Calculated properties

Q: What does r2SCAN give for LaMgNiGe2 (space group P4/nmm)?
A: The unscreened plasma energy of free electrons is 3.71 eV, the least unscreened plasma energy over polarisations is 1.83 eV, the lowest plasmon is 14.53 eV, the sunlight absorbed by an opaque piece is 47 %, the daylight through a 10 nm film is 24 % and the width of hyperbolic range is 0.00 eV.

Task: estimate the r2SCAN result for MnNi3 (space group #194).
Answer: interband ε2 (0.5 eV) 29, interband ε2 (0.75 eV) 27, interband ε2 (1 eV) 32, interband ε2 (1.25 eV) 36, interband ε2 (1.5 eV) 28 and interband ε2 (2 eV) 24

Q: What does r2SCAN give for Sc5Bi3 (space group #62)?
A: The net spin moment (with spin-orbit coupling) is 1.48 μB per formula unit.

Task: estimate the r2SCAN result for Ca2Mg4Zn (space group #166) (remark: elastically unstable).
Answer: elastic constant (C11) 71.8 GPa, elastic constant (C12) 18.8 GPa, elastic constant (C13) 10.6 GPa, elastic constant (C33) 74.9 GPa, elastic constant (C44) -0.1 GPa and elastic constant (C14) 7.5 GPa

Task: estimate the r2SCAN+rVV10 result for C11H13ClN2O (space group #2).
Answer: electron density of states mass 8.5 m_e, effective density of conduction states at 300 K 6.2e+20 per cm³, distance to the next conduction band 0.27 eV, hole mass 9.1 m_e, hole density of states mass 7.3 m_e and effective density of valence states at 300 K 5e+20 per cm³

Task: estimate the r2SCAN result for YPdZnGa2 (space group #119).
Answer: electrons per atom (filled shells, Y 4d) 2.0, band centre from the Fermi level (filled shells, Y 4d) -2.18 eV, electrons per atom (filled shells, Pd 4d) 9.3, band centre from the Fermi level (filled shells, Pd 4d) -3.32 eV, electrons per atom (filled shells, Zn 3d) 9.9 and band centre from the Fermi level (filled shells, Zn 3d) -7.50 eV

Task: estimate the r2SCAN+rVV10 result for Cs2KTlSb2 (space group #72).
Answer: electrons per atom (filled shells, Tl 6p) 1.9, electrons per atom (filled shells, Sb 5s) 1.7, band centre from the valence band top (filled shells, Sb 5s) -8.01 eV, electrons per atom (filled shells, Sb 5p) 4.1 and band centre from the valence band top (filled shells, Sb 5p) -0.98 eV

Q: What does r2SCAN give for HfZrRh6 (space group P4/mmm)?
A: The absorption of a small sphere in water (400 to 700 nm) is 12 μm²/μm³ and the absorption of a small sphere in water (700 to 1350 nm) is 3.3 μm²/μm³.